First-principles data

hybrid DFT (HSE06) gives an O vacancy with added F near the interface of amorphous HfO2 on amorphous In2O3 (1.3 Å into the amorphous In2O3 from interface 1) (remark: one site in one model; a nearby site is lower; a lower state of another sort isn't counted; a lower structure may be missing; not checked against measurements) a binding energy (positive if bound) relative to interstitial F 5.8 Å into the amorphous In2O3, Fermi level at the VBM of amorphous In2O3 of 1.09 eV and a binding energy (positive if bound) relative to interstitial F 5.8 Å into the amorphous In2O3, Fermi level at mid-gap of amorphous In2O3 of 1.09 eV.